First-principles data

HSE06 run on substitutional F at the O site in amorphous Ga2O3, in place of an O atom that had three Ga neighbors at 1.86, 1.86 and 1.91 Å, Fermi level at the bottom of the conduction band, with 1/2 F2 and 1/2 O2 as references (remark: a learned potential made the glass; not checked against measurements; one site in one model) finished: ΔEf (charge +1) = 0.87 eV
HSE06 run on F on O's site in amorphous In-Ga-Zn oxide (In:Ga:Zn = 1:2:1), at an O site originally bonded to Ga at 1.84 Å, Ga at 1.87 Å, Zn at 2.33 Å, Fermi level at the conduction band minimum, against ½F2 and ½O2 (remark: a learned potential made the glass; not checked against measurements; one site in one model; includes a lasting rearrangement of the glass) finished: ΔEf (charge -1) = 0.27 eV